Computed values

α-Al2O3 (R-3c), Mn on Al's site, charge +1, spin 3/2, about C3 symmetry, nucleus: O with 3 Al at 1.88 to 2.02 Å and 1 Mn at 1.92 Å, 1.92 Å from the atom with the most spin, mean of 3 alike / HSE / ¹⁷O Fermi contact term 0.29 MHz / ¹⁷O anisotropic hfi parameter (A∥ − a)/2 2.67 MHz / atomic spin population (Voronoi partitioning) -0.013 electrons / site-projected net spin of s character (PAW sphere) -0.001 electrons / local p-channel spin population (PAW-sphere projection) -0.022 electrons
monoclinic HfO2 (P21/c), La on Hf's site next to interstitial Li, charge +2, spin 1, about C1 symmetry, nucleus: O with 3 Hf at 2.11 to 2.26 Å, 1 O at 2.22 Å and 1 Li at 2.26 Å, 2.22 Å from the atom with the most spin / PBEsol on HSE06 geometries / ¹⁷O Fermi contact term -19.6 MHz / ¹⁷O anisotropic hfi parameter (A∥ − a)/2 -28.6 MHz / electric quadrupole interaction constant eQV_zz/h of O-17 -5.76 MHz / atomic spin population (Voronoi partitioning) 0.368 electrons
monoclinic ZrO2 (P21/c), substitutional scandium impurity at the zirconium site neighboring a substitutional niobium impurity at the zirconium site (Sc_Zr–Nb_Zr), charge -1, spin 1/2, about C1 symmetry, nucleus: O with 1 Nb at 2.13 Å and 3 Zr at 2.16 to 2.28 Å, 2.13 Å from the atom with the most spin / r2SCAN on HSE06 geometries (remark: in a test radical the isotropic part was over 25% off the all-electron value) / ¹⁷O Fermi contact term -0.64 MHz / ¹⁷O anisotropic hfi parameter (A∥ − a)/2 -2.15 MHz
HfZrO4 (Pc), substitutional nitrogen impurity at the oxygen site neighboring a substitutional aluminum impurity at the zirconium site (N_O–Al_Zr), polar orthorhombic phase, Hf and Zr in alternate (001) planes, charge +1, spin 1/2, on the O site with 1 Hf and 2 Zr at a mean 2.11 Å, about C1 symmetry, nucleus: O with 2 Hf at 2.03 to 2.13 Å and 1 Zr at 2.11 Å, 2.61 Å from the atom with the most spin / DD-PBE0 on HSE06 geometries / ¹⁷O Fermi contact term -8.07 MHz / ¹⁷O anisotropic hfi parameter (A∥ − a)/2 -4.94 MHz / electric quadrupole interaction constant eQV_zz/h of O-17 1.64 MHz / atomic spin population (Voronoi partitioning) 0.028 electrons